Computed values

PBE run on CdHgAsBr (R3m), -2.4% uniaxial strain along [0001] finished: energy relative to the unstrained structure = 2.536 meV atom⁻¹, longitudinal stress in uniaxial tension (+) or compression (−) = -0.996 GPa
MACE-MPA-0 (machine-learned potential) run on tetragonal Fe2CoAl (#123), +3% shear strain between [110] and [001] (remark: doubtful: it relaxed to a cell whose proportions differ from the given one's by over 8%) finished: energy relative to the unstrained structure = 4.600 meV atom⁻¹, shearing stress (τ) = 4.099 GPa
PBEsol run on orthorhombic CuSbS2 (#62), +1% uniaxial strain along [001] finished: energy relative to the unstrained structure = 0.392 meV atom⁻¹, longitudinal stress in uniaxial tension (+) or compression (−) = 0.695 GPa
GFN1-xTB (tight binding) run on CuPt-ordered GaAlAs2, +2% biaxial strain in the (0001) plane finished: energy relative to the unstrained structure = 6.623 meV atom⁻¹, half-trace of the in-plane stress tensor (compression negative) = 2.254 GPa
rigid-ion Morse (force field) run on orthorhombic SnGeO4 (#65), +3% biaxial strain in the (001) plane, other dimensions held finished: energy relative to the unstrained structure = 31.05 meV atom⁻¹, half-trace of the in-plane stress tensor (compression negative) = 14.32 GPa
SevenNet-l3i5 (machine-learned potential) run on monoclinic PdNi3Si4 (#6), +2.4% uniaxial strain along [001], other dimensions held finished: energy relative to the unstrained structure = 4.290 meV atom⁻¹, longitudinal stress in uniaxial tension (+) or compression (−) = 4.362 GPa
rev-vdW-DF2 run on LiSbO2 (P4mm), +0.8% uniaxial strain along [110] finished: energy relative to the unstrained structure = 0.565 meV atom⁻¹, longitudinal stress in uniaxial tension (+) or compression (−) = 1.443 GPa
PBE+D3 run on cubic Hg4SeTe3 (#215), -2.4% uniaxial strain along [111] finished: energy relative to the unstrained structure = 2.308 meV atom⁻¹, longitudinal stress in uniaxial tension (+) or compression (−) = -1.024 GPa
PET-OMat-S (machine-learned potential) run on orthorhombic Ti2CN (#59), +1.6% uniaxial strain along [010] finished: energy relative to the unstrained structure = 3.493 meV atom⁻¹, longitudinal stress in uniaxial tension (+) or compression (−) = 6.808 GPa
vdW-DF2 run on tetragonal CsPbI3, -4.5% biaxial strain in the (001) plane, other dimensions held finished: energy relative to the unstrained structure = 30.68 meV atom⁻¹, half-trace of the in-plane stress tensor (compression negative) = -2.396 GPa
SevenNet-0 (machine-learned potential) run on orthorhombic ZrTiH2 (#47), +2% uniaxial strain along [010] finished: energy relative to the unstrained structure = 1.419 meV atom⁻¹, longitudinal stress in uniaxial tension (+) or compression (−) = 1.861 GPa
r2SCAN run on A15 Nb3Al (#223), -1% biaxial strain in the (110) plane (remark: doubtful) finished: energy relative to the unstrained structure = -0.968 meV atom⁻¹
PBEsol run on orthorhombic TaMoCo2 (#65), +1.2% shear strain between [001] and [100] finished: energy relative to the unstrained structure = 0.134 meV atom⁻¹, shearing stress (τ) = 0.290 GPa
PET-OMat-S (machine-learned potential) run on tetragonal MoAg (#123), -1.2% biaxial strain in the (001) plane finished: energy relative to the unstrained structure = 4.630 meV atom⁻¹, half-trace of the in-plane stress tensor (compression negative) = -3.888 GPa
r2SCAN run on rhombohedral ZrRuN2 (#166), +2.4% shear strain between [0001] and [1-100] finished: energy relative to the unstrained structure = 3.988 meV atom⁻¹, shearing stress (τ) = 5.008 GPa
PBE run on monoclinic ZrTi2GeO8 (#3), +3% uniaxial strain along [010] finished: energy relative to the unstrained structure = 5.073 meV atom⁻¹, longitudinal stress in uniaxial tension (+) or compression (−) = 4.542 GPa